{"formula": "Sn2SiGeO8", "sg": "Pm, monoclinic", "xc": "revPBE+D3(BJ)", "remark": "doubtful: it includes the strain energy of another functional's geometry", "energy relative to the composition-weighted average of SnSiO4 and SnGeO4 in their Pmn21 forms [meV/atom]": 3.304}